Er₂FeIr₃ in P6₃/mmc, No. 194, (101̄1) face / r²SCAN / work function: 3.29 eV
HfMoO4 in P21/c, (010) surface / r²SCAN+rVV10 / surface energy: 1.77 J/m2